{"compound": "C12H8Br2CoN4", "space_group": "P-1", "method": "r2SCAN+rVV10", "average Bader charge of Co [e]": 1.18, "average Bader charge of C [e]": 0.36, "average Bader charge of N [e]": -1.30, "average Bader charge of H [e]": 0.12, "average Bader charge of Br [e]": -0.61}